Simulation summary

Compound	System	Functional	Remark	Result
clean (111) facet of Ir	reaction SiMe3(NMe2) → C5H14NSi* + H* (by C-H scission; SiMe3(NMe2) = (dimethylamino)trimethylsilane), 1.02 nm² cell	r²SCAN+rVV10	-	C-H distance at the transition state (a bond that the reaction breaks) 1.39 Å; lower bound on the transition state's imaginary frequency 716 cm-1; zero-point correction to the transition-state energy (relative to the separated reactants) -0.09 eV
TaCl5 on fluorinated monoclinic HfO2(001) with F_br at 7.6 nm⁻²	coverage 0.95 per nm², intact	r²SCAN+rVV10	one of several forms of this termination; the surface is metastable, as it has a lower form	deformation energy of the surface 1.57 eV; deformation energy of the adsorbate 2.67 eV; interaction energy of the deformed adsorbate and surface -6.10 eV; nonlocal dispersion term of the adsorption energy -0.66 eV; zero-point energy change on adsorption 0.03 eV; highest harmonic wavenumber of the adsorbate 402 cm-1